DFT results

Within HISS, W on Hf's site next to a vacancy of Hf in monoclinic HfO2 in P21/c (net spin 2 μB at charge +2 and 1 μB at charge +1) (remark: the same atoms are lower as another defect; the pair isn't bound at some charges) is found to have a ΔQ in the one-dimensional configuration coordinate diagram (+2/+1) of 3.69 amu^½ Å and a largest atomic displacement between the +2 and +1 charge states of 0.26 Å.